rearranged bare monoclinic HfO2(001) after adsorption of 0.9 HBr/nm², simulation cell with a 1.05 nm² cross-section parallel to the surface by r²SCAN+rVV10 (remark: from a provisional projection) → mean ICOHP of the intact back bonds to Hf before the modification (surface O bonded to 1 H of the added atoms) -6.89 eV, mean ICOHP of the intact back bonds to Hf after the modification (surface O bonded to 1 H of the added atoms) -4.33 eV